Calculations on Li<sub>15</sub>Mg<sub>3</sub>N<sub>7</sub> (P3m1) with r2SCAN yield a net moment of 0.00 μB per atom.

With PBEsol, we obtain for Cs3Y4Cu6O4I13 (Pmma) a net moment of 0.00 μB per atom.

Calculations on Na<sub>6</sub>O(PO<sub>4</sub>)(OH) (P2<sub>1</sub>3) with r2SCAN yield a net moment of 0.00 μB per atom.

With r2SCAN, we obtain for LiMgCd3InO6 (Fdd2) a net moment of 0.00 μB per atom.

Calculations on Cu2BeSiSeS3 (Pc) with HSE06 yield a net moment of 0.00 μB per atom.

With r2SCAN+rVV10, we obtain for Tl(IO<sub>3</sub>)(SeO<sub>4</sub>) (P-1) a net moment of 0.00 μB per atom.

With r2SCAN, we obtain for Cs3GdSc2O6 (C2/m) (remark: the magnetic order is undecided) a net moment of 0.58 μB per atom.

Calculations on NaInTe<sub>2</sub> (Ibam) with r2SCAN+rVV10 yield a net moment of 0.00 μB per atom.

With r2SCAN, we obtain for triclinic Tl2ZnB2O5 (P1, No. 1) a net moment of 0.00 μB per atom.

Calculations on HgSn11(C2O4)12 (C2) with r2SCAN+rVV10 yield a net moment of 0.00 μB per atom.

With r2SCAN, we obtain for Zr<sub>2</sub>TaSn<sub>2</sub>C<sub>2</sub> (R-3m) a net moment of 0.00 μB per atom.

With HSE06, we obtain for zinc aluminum telluride (Ama2) a net moment of 0.00 μB per atom.

Calculations on dimolybdenum nitride (C2/m) with r2SCAN yield a net moment of 0.00 μB per atom.

Calculations on GeSb<sub>7</sub> (Pm) with r2SCAN yield a net moment of 0.00 μB per atom.

Calculations on Cs<sub>5</sub>Y<sub>4</sub>O<sub>8</sub> (R-3m) with r2SCAN+rVV10 (remark: the magnetic order is undecided) yield a net moment of 0.03 μB per atom.

With r2SCAN+D4, we obtain for La<sub>7</sub>O<sub>8</sub>Te<sub>2</sub> (I4/mmm) a net moment of 0.00 μB per atom.

Calculations on GaNb<sub>7</sub>O<sub>12</sub> (P-1) with r2SCAN yield a net moment of 0.00 μB per atom.

With r2SCAN, we obtain for Mg<sub>5</sub>Ag (P-6m2) a net moment of 0.00 μB per atom.

Calculations on Sc<sub>3</sub>SbTe<sub>3</sub> (Pm-3m) with r2SCAN+rVV10 yield a net moment of 0.00 μB per atom.

Calculations on Ag<sub>8</sub>MnIn<sub>7</sub>Te<sub>12</sub>Se<sub>3</sub>I (P1) with r2SCAN+rVV10 yield a net moment of 0.00 μB per atom.

Calculations on Zr<sub>2</sub>As (P4/nmm) with r2SCAN+rVV10 yield a net moment of 0.00 μB per atom.

With r2SCAN, we obtain for Zr<sub>13</sub>Ta<sub>3</sub>N<sub>16</sub> (Pm-3m) a net moment of 0.00 μB per atom.

With r2SCAN, we obtain for La<sub>2</sub>LuZr<sub>5</sub>S<sub>11</sub> (Cm) a net moment of 0.00 μB per atom.

Calculations on Cs<sub>2</sub>ThSe<sub>3</sub> (P2<sub>1</sub>/m) with HSEsol yield a net moment of 0.00 μB per atom.